* orthorhombic La<sub>2</sub>Ni<sub>2</sub>O<sub>3</sub>N (Fmmm): GAM (remark: doubtful: it includes the strain energy of another functional's geometry) formation energy referenced to the P4/mmm phases of LaNiO<sub>2</sub> and LaNiN<sub>2</sub> -32.79 meV/atom